Computed values

MnHfO3 [R3c, #161] was studied in PBEsol+U, where its optical permittivity ε_opt equals 4.77, its lowest optical phonon frequency at Γ equals 122 cm-1 and its max. Gamma-point phonon frequency (incl. LO/TO splitting) equals 748 cm-1.
Na2CuPd2O4 [Cm] was studied in r2SCAN, where its calculated energy gap equals 0.30 eV.
BaLu2ZnO5 [Immm] was studied in r2SCAN, where its net spin moment equals 0.00 μ_B/atom.
La2Co2O5 [Pnma, #62] was studied in r2SCAN+U, where its largest altermagnetic splitting between spin-up and spin-down bands equals 0.12 eV, its average altermagnetic (AM) splitting of opposite-spin bands equals 0.020 eV and its energy by which the lowest altermagnetic ordering is favored over its best non-AM competitor equals 6.3 meV per magnetic atom.
Within r2SCAN, Rb5Au4O8F [Pmmm, #47] is found to have a net spin moment of 0.00 μ_B/atom.
Within r2SCAN, CrWN2 [Amm2, #38] is found to have a density ρ of 10.77 g/cm^3 and an energy of cohesion of 5.88 eV atom⁻¹.
Rb2Pb2O3 [I213] was studied in derived from G0W0@HSE06, where its E_g(G0W0) − E_g(HSE06) equals 0.91 eV.
Be3N2 [Ia-3] (ion: Be, by: vacancy, directions: 1) was studied in r2SCAN (on a learned potential's structures, which DFT didn't relax again where its forces were small, with any size correction from that potential's own relaxations), where its Be vacancy migration barrier along the lowest-energy path equals 0.85 eV.
ordered K0.5Na0.5NiF3 [Cmcm, #63] was studied in r2SCAN, where its net spin moment equals 0.00 μ_B/atom.
Within r2SCANh, stannite-type CuZn2GaSe4 is found to have a cell volume per atom of 22.2 Å3/atom.
Lu2MgSe4 [Fd-3m, #227] was studied in r2SCAN+rVV10, where its cell volume per atom equals 26.5 Å3/atom.
Am3Ga4Al5 [P4/mmm, #123] was studied in PBE, where its E_f equals -0.39 eV atom⁻¹.
Ca2CdSb2 [Cmc21, #36] was studied in r2SCAN, where its E_f equals -0.97 eV atom⁻¹.
Within r2SCAN+rVV10, Y2Te3 [R-3m, #166] (nonmagnetic calculation) is found to have a calculated energy gap of 1.22 eV.
Li2MoO4 [I-42d, #122] was studied in r2SCAN, where its dominant Raman peak position (shifts > 50 cm⁻¹) equals 915 cm-1, its Raman efficiency of the most intense line above 50 cm⁻¹ equals 147.3 10⁻⁹ per cm and steradian, its differential Raman cross-section per unit volume summed over all non-LO lines above 50 cm⁻¹ equals 395.7 10⁻⁹ per cm and steradian, its contribution of the strongest Raman mode to the total peak area above 50 cm⁻¹ (without longitudinal optical modes) equals 37 % and its frequency of the highest optical mode at q = 0 neglecting LO–TO splitting equals 915 cm-1.
pentlandite-type Co9Se8 was studied in r2SCAN, where its density ρ equals 6.82 g/cm^3, its energy above the lowest-energy combination of other phases equals 88 meV per atom, its energy of cohesion equals 3.89 eV atom⁻¹ and its DOS at the Fermi level equals 0.53 per eV per atom.
K2TaSbO6 [C2/m, #12] was studied in r2SCAN, where its net spin moment equals 0.00 μ_B/atom.
NiPt3S4 [P42/m, #84] was studied in HSE06, where its calculated smallest direct gap equals 1.49 eV.
Within r2SCAN, Dy2CoIrO6 [P21/c, #14] (remark: 4f levels left out) is found to have a calculated energy gap of 1.08 eV.
Within r2SCAN, Pb2YbCl6 [P21/m] (no spin) is found to have a density ρ of 4.93 g/cm^3, an energy of cohesion of 3.49 eV atom⁻¹ and a DOS at the Fermi level of 0.537 per eV per atom.
Within DD-r2SCANH, Li2BeF4 [Fd-3m] is found to have an offset of the lowest direct gap above the band gap computed with DD-r²SCANH of 0.02 eV.
antiperovskite Mn4N [Pm-3m, #221] was studied in r2SCAN, where its E_f equals -0.31 eV atom⁻¹. Experimentally, it has a formation enthalpy of -128.53 kJ/mol (298 K).
Rb2BaOsO6 [Fm-3m, #225] was studied in r2SCAN, where its net spin moment equals 0.00 μ_B/atom.
Within r2SCAN+U, Mn3CrO8 [P1, #1] is found to have a density ρ of 4.73 g/cm^3.
Ba2AcBiO6 [Fm-3m, #225] was studied in DD-r2SCANH with spin-orbit coupling, where its offset of the lowest direct gap above the band gap computed with DD-r²SCANH equals 0.85 eV.
LuY2Mg3Cu3 [Amm2, #38] was studied in r2SCAN, where its bulk modulus equals 65 GPa.
Within r2SCAN+rVV10, TlAuS2 [P4/mbm] is found to have a density ρ of 7.98 g/cm^3, an energy above the lowest-energy combination of other phases of 10 meV per atom and an energy of cohesion of 3.31 eV atom⁻¹.
Within r2SCAN, TlCo2SbO6 [P312] is found to have a cell volume per atom of 14.7 Å3/atom.
Within DD-r2SCANH with spin-orbit coupling, Sr2ScF7 [P21/c, #14] is found to have an offset of the lowest direct gap above the band gap computed with DD-r²SCANH of 0.00 eV.
ordered WBr1.5Cl1.5 [P-62m, #189] was studied in HSE06+D3, where its max. atomic moment equals 1.41 μ_B, its magnetization equals 0.00 T and its lowest energy among non-FM spin configurations, referenced to FM equals -84 meV per magnetic atom.
Within r2SCAN+U, Na3VNF5 [P-1, #2] is found to have an E_f of -2.67 eV atom⁻¹.
Within r2SCAN, Ba3TeO6 [Fm-3m, #225] is found to have a density ρ of 6.12 g/cm^3, an energy above the lowest-energy combination of other phases of 56 meV per atom and an energy of cohesion of 4.98 eV atom⁻¹.